{"formula": "GeSi9C2", "sg": "P1, no. 1", "case": "neutral Si vacancy defect (site 9 of 9), calculated in a cell of 24 atoms", "xc": "PBEsol", "average DOS within approximately ±0.4 eV of the Fermi level [states/eV per atom]": 0.234}
{"formula": "rock salt ScP", "sg": "Fm-3m, no. 225", "xc": "PBE", "average DOS within approximately ±0.4 eV of the Fermi level [states/eV per atom]": 0.137}